Formula & Space group & System & Theory & Remark & Result & experiment \\
\hline
ceria (CeO$_2$) & - & (111) facet, O-terminated, with Ce beneath, from the bulk band edges & r2SCAN & - & electron affinity 4.44 eV & CeO2 (Fm-3m): electron affinity = 4 eV (from conduction band minimum versus vacuum) \\
hafnium zirconium oxide HfZrO$_4$ & #7 & migration of the bromine interstitial, ordered ferroelectric, singly positive & r2SCAN & - & migration barrier (along [0 0 1]) 1.18 eV; upper bound on the migration barrier (within the (0 1 0) plane) 1.88 eV; upper bound on the migration barrier (in all three dimensions) 2.84 eV & - \\
bismuth zirconium oxide BiZr$_2$O$_2$ & #139 & (001) facet, terminated by a half layer of Bi, with Zr beneath & r2SCAN & - & work function 5.07 eV & - \\
stannite Ag2CdGeSe4 & I-42m & Se vacancy & r2SCAN+rVV10 with HSE06 band edges & - & transition level above valence band (+2/0) 0.21 eV; transition level below conduction band (+2/0) 0.67 eV; transition level above valence band (0/-1) 0.74 eV; transition level below conduction band (0/-1) 0.14 eV & - \\
Li2MoO4 & R-3 & (21-31) surface, ending in Li over Li and O & r2SCAN & - & surface energy 0.42 J/m² & - \\
BaB2Se4 & Cccm & N on Se's site, site 8l at 0.25 0.89 0 & HSE06 & - & transition level above valence band (+1/0) 0.71 eV; transition level below conduction band (+1/0) 1.83 eV; transition level above valence band (0/-1) 0.86 eV; transition level below conduction band (0/-1) 1.68 eV & - \\
MoS2 & - & Fe migration by the interstitial mechanism, bulk 2H, charge +1, unpaired electrons: 3 & r2SCAN & this method missed its lab check & migration barrier (within the (0 0 1) plane) 0.46 eV & - \\
Ti2Cu3 & I4/mmm & (001) surface, ending in Cu over Ti & r2SCAN & - & outer atoms move out from slab middle (Cu) 0.05 Å & - \\
B1 BaS & - & europium-for-barium substitution & r2SCAN+rVV10 with HSE06 band edges & further charges may be stable & transition level above valence band (+1/0) 1.27 eV; transition level below conduction band (+1/0) 1.85 eV & - \\
alpha-Hf(HPO$_4$)$_2$·H$_2$O & - & vacant oxygen site, at (0.27, 0.72, 0.77), Wyckoff 4e, for the growth condition that minimizes the defect's E$_f$ & r2SCAN+rVV10 with HSE06 band edges & further charges may be stable; From another starting structure this defect rearranged the whole cell, so a lower form exists, its energies are upper limits, and its levels may be wrong & formation energy with Fermi level in mid gap 1.58 eV & - \\
AgInSiSe$_4$(110) & #82 & terminated by a half layer of Se, with In beneath and, on the other side, terminated by a half layer of Se, with Se and AgSi beneath & r2SCAN+rVV10 & - & mean surface energy 0.75 J/m²; mean tensile surface stress averaged over directions 0.3 N/m & - \\
γ-Si$_3$N$_4$ & #227 & phosphorus-for-nitrogen substitution & HSE06 & further charges may be stable & transition level above valence band (+4/+1) 1.19 eV; transition level below conduction band (+4/+1) 3.56 eV; transition level above valence band (+1/0) 1.59 eV; transition level below conduction band (+1/0) 3.17 eV; transition level above valence band (0/-1) 4.44 eV; transition level below conduction band (0/-1) 0.31 eV & - \\